- AgKCsSbCl6 in F-43m, No. 216: PBEsol+D3 transverse speed of sound in a polycrystal 2.026 km/s, elastic Debye temperature 222.5 K
- In4Al5Ni6 in R3, No. 146: PET-OMat-S (machine-learned potential) transverse speed of sound in a polycrystal 3.123 km/s, elastic Debye temperature 412.4 K
- AlGaAsSb in Pm, No. 6: r2SCAN transverse speed of sound in a polycrystal 2.839 km/s, elastic Debye temperature 316.5 K
- Cd2ZnMg3S3Se3 in P31m, No. 157: r²SCAN+D3(BJ)-ATM transverse speed of sound in a polycrystal 2.200 km/s, elastic Debye temperature 254.1 K
- Nb8CN7 in P-3m1, No. 164: SevenNet-0 (machine-learned potential) transverse speed of sound in a polycrystal 3.480 km/s, elastic Debye temperature 524.1 K
- Cu2Ag2Rh3Co in P1, No. 1: MACE-MPA-0 (machine-learned potential) transverse speed of sound in a polycrystal 2.236 km/s, elastic Debye temperature 308.0 K
- Ni2CuAl in Pmm2: PBEsol transverse speed of sound in a polycrystal 3.063 km/s, elastic Debye temperature 454.3 K
- TiYO3 in R3c, No. 161: SevenNet-l3i5 (machine-learned potential) transverse speed of sound in a polycrystal 3.131 km/s, elastic Debye temperature 454.7 K
- In4B2P3As3 in Cm: PET-MAD-S 1.6 (machine-learned potential) transverse speed of sound in a polycrystal 2.824 km/s, elastic Debye temperature 337.4 K
- TiZrHfSiO8 in Imm2, No. 44: PBEsol transverse speed of sound in a polycrystal 4.124 km/s, elastic Debye temperature 620.8 K
- SnZn2GeO6 in R3, No. 146: PBEsol transverse speed of sound in a polycrystal 2.709 km/s, elastic Debye temperature 409.6 K
- Cd3ZnLi4As4 in P-43m, No. 215: PBE transverse speed of sound in a polycrystal 2.442 km/s, elastic Debye temperature 295.7 K
- InSc4N5 in C2/m, No. 12: PBEsol transverse speed of sound in a polycrystal 5.161 km/s, elastic Debye temperature 753.9 K
- BeAlGaO4 in P21/m: MACE-MPA-0 (machine-learned potential) transverse speed of sound in a polycrystal 4.043 km/s, elastic Debye temperature 604.0 K
- Mg3Zn3Te2Se4 in Cm: PET-OMat-S+D3(BJ) (machine-learned potential) transverse speed of sound in a polycrystal 1.989 km/s, elastic Debye temperature 223.8 K
- WTi2Si5Ge in C2, No. 5: PET-OMAD-S (machine-learned potential) transverse speed of sound in a polycrystal 4.167 km/s, elastic Debye temperature 570.9 K
- K4Se5S in Cm, No. 8: PET-MAD-S 1.6 (machine-learned potential) transverse speed of sound in a polycrystal 1.703 km/s, elastic Debye temperature 179.9 K
- Ag6Al5InO12 in P-31m: MACE-MPA-0 (machine-learned potential) transverse speed of sound in a polycrystal 3.223 km/s, elastic Debye temperature 467.9 K
- Si3Ge5 in P-43m, No. 215: PET-MAD-S 1.6 (machine-learned potential) transverse speed of sound in a polycrystal 3.244 km/s, elastic Debye temperature 384.1 K
- LaCo2Ni2Zn in Ama2: PET-OMat-S (machine-learned potential) transverse speed of sound in a polycrystal 2.381 km/s, elastic Debye temperature 322.5 K
- Cd4MgZn3Se3Te5 in Pm: PET-OMat-S (machine-learned potential) transverse speed of sound in a polycrystal 1.804 km/s, elastic Debye temperature 191.6 K
- GeCSi10 in Cm: PET-OMAD-S (machine-learned potential) transverse speed of sound in a polycrystal 4.518 km/s, elastic Debye temperature 565.5 K
- Bi2AuAgK4 in C2/m, No. 12: MACE-MPA-0 (machine-learned potential) transverse speed of sound in a polycrystal 1.295 km/s, elastic Debye temperature 129.8 K
- Ru2TeSe3 in P21, No. 4: PBEsol transverse speed of sound in a polycrystal 3.325 km/s, elastic Debye temperature 415.9 K
- RuCo5Lu2B4 in Cmmm, No. 65: MACE-MPA-0 (machine-learned potential) transverse speed of sound in a polycrystal 3.269 km/s, elastic Debye temperature 485.7 K
- Zn2MgCdS3Se in Cm, No. 8: PET-OMAD-S (machine-learned potential) transverse speed of sound in a polycrystal 2.338 km/s, elastic Debye temperature 278.4 K
- Zr6CO in P312: MACE-MPA-0 (machine-learned potential) transverse speed of sound in a polycrystal 2.781 km/s, elastic Debye temperature 349.7 K
- Y4In3Cu in Im-3m: SevenNet-l3i5 (machine-learned potential) transverse speed of sound in a polycrystal 1.659 km/s, elastic Debye temperature 188.6 K
- Sn2Cu2AgAu2Pd in Pm, No. 6: PET-OMAD-S (machine-learned potential) transverse speed of sound in a polycrystal 1.488 km/s, elastic Debye temperature 196.7 K
- HfGeSi2O8 in Pmmm, No. 47: PBE transverse speed of sound in a polycrystal 4.596 km/s, elastic Debye temperature 711.2 K
- Cu3InY2O6 in C2/m, No. 12: SevenNet-0+D3(BJ) (machine-learned potential) transverse speed of sound in a polycrystal 1.829 km/s, elastic Debye temperature 251.3 K
- Al2GaNb3N8 in Pm: SevenNet-l3i5 (machine-learned potential) transverse speed of sound in a polycrystal 2.757 km/s, elastic Debye temperature 379.8 K